DFT results

| Crystal | Space group | Case | Theory | Remark | Result |
|---|---|---|---|---|---|
| LaZrGe | P4/nmm | neutral La vacancy, 24-atom cell, from the pure elements | r2SCAN+SOC | doubtful: it includes the strain energy of another functional's geometry | defect formation energy 2.91 eV |
| At1 Ca1 F1 | - | Lu atom occupying a Ca lattice site (Lu_Ca) in a sheet, sublattice concentration 1/8 | GGA-PBEsol | doubtful: the moment doesn't fit the electron count, so bands are partly filled on this k-mesh | calculated widest gap near the Fermi level 2.867 eV; calculated gap between filled and empty levels 0.000 eV |
| SrHgSn | P63mc | (11-20) surface, 9.8 Å film | GGA-PBEsol | - | surface energy 0.77 J/m² |
| beta-Y2Si2O7 | #12 | Bi atom occupying an Y lattice site (Bi_Y), sublattice concentration 1/6 | GGA-PBEsol | - | calculated widest gap near the Fermi level 4.062 eV; calculated gap between filled and empty levels 4.062 eV |
| YRh2GaSi | P4/nmm | - | r2SCAN+SOC | doubtful: it includes the strain energy of another functional's geometry | energy of formation -1.06 eV per atom |
| Al2 As4 Ga1 In7 P6 | #5 | - | SG4 | - | hole mass (harmonic mean over directions) 0.137 m_e; energy of mixing from In4AlP3As2 and Ga4AlP3As2 in the I-4m2 structure 4.554 meV/atom |
| RbMnP | P4/nmm | neutral P vacancy, 24-atom cell, from the pure elements | HSE06 | doubtful: it includes the strain energy of another functional's geometry | defect formation energy 1.81 eV |
| S1 Sb2 Se2 | #166 | free-standing 2D crystal, thickness of 2 layers | rev-vdW-DF2 | - | ionization potential 5.46 eV |
| (101)-oriented Ni1 Ru4 Y5 surface | #123 | 13.2 Å thick | HSE06 | doubtful: it includes the strain energy of another functional's geometry | surface energy 1.97 J/m² |
| L21 MnCo2Al | - | Zr atom occupying a Co lattice site (Zr_Co), sublattice concentration 1/16 | r²SCAN | doubtful: two programs disagree under PBEsol | density of states within about 0.4 eV of the Fermi level 0.640 states/eV per atom |
| Au1 Ga6 Ru5 | #71 | neutral Ga monovacancy (V_Ga) (next to 1 Au, 6 Ga and 7 Ru), periodic cell with 24 atoms | r²SCAN | - | largest shift of a host atom 0.147 Å |
| GaBAsSb | Pmm2 | neutral As vacancy, 32-atom cell | r²SCAN | doubtful: a label or description may not fit the structure that was computed | mean outward shift of the defect site's first shell of neighbours -0.643 Å; largest shift of a host atom 2.472 Å |
| Ge2 Se1 Te1 | #160 | As atom occupying a Te lattice site (As_Te), sublattice concentration 1/7 | GGA-PBEsol | - | substitution energy 0.61 eV |
| O8 Se3 Te1 | #5 | - | MACE-MPA-0 (machine-learned potential) | doubtful: the cell and its end members may not have kept one structure | energy of mixing from TeO2 and SeO2 in the P41212 structure -21.29 meV/atom |
| Pd5 Ti1 Zr2 | #139 | - | r2SCAN+D3(BJ) | - | density of states within about 0.4 eV of the Fermi level 0.601 states/eV per atom |
| As1 Ca1 Li1 | #129 | - | MACE-MPA-0+D3(BJ) (machine-learned potential) | - | volume 19.9 Å³ per atom |
| Hf2 S3 Se1 | #6 | neutral Se self-interstitial (Se_i), 24-atom host supercell, chemical potentials taken from the elemental phases | r2SCAN+D3(BJ)-ATM | - | defect formation energy 2.05 eV |
| TiFeCoGa | F-43m | - | GGA-PBEsol | - | density of states within about 0.2 eV of the Fermi level 0.192 states/eV per atom; mean Fermi velocity 2.331 10⁵ m/s |
| (010)-oriented Cd1 Mg1 Te2 surface | #12 | 10.5 Å thick | MS-B86bl | doubtful: it includes the strain energy of another functional's geometry | surface energy 0.38 J/m² |
| (010)-oriented Ag2 Hg1 Se3 Si1 Te1 surface | #8 | 8.3 Å thick | HSE06 | - | calculated band gap 2.09 eV |
| Ge1 La6 Te5 | #12 | - | MACE-MPA-0 (machine-learned potential) | - | shear modulus (Hill average) 26.64 GPa; Young's modulus (Hill average) 68.18 GPa; Poisson's ratio (Hill average) 0.279; longitudinal speed of sound in a polycrystal 3.702 km/s; transverse speed of sound in a polycrystal 2.048 km/s; elastic Debye temperature 210.4 K |
| Li1 Na1 S2 | #119 | - | BLYP | doubtful | hole mass (harmonic mean over directions) 0.950 m_e |
| C8 Nb1 Si7 | #115 | neutral Nb monovacancy (V_Nb), periodic cell with 64 atoms | r²SCAN | - | mean outward shift of the defect site's first shell of neighbours 0.034 Å; largest shift of a host atom 0.088 Å |
| Au9 Mg2 Zn1 | #123 | - | BEEF-vdW | doubtful | density of states within about 0.4 eV of the Fermi level 0.276 states/eV per atom |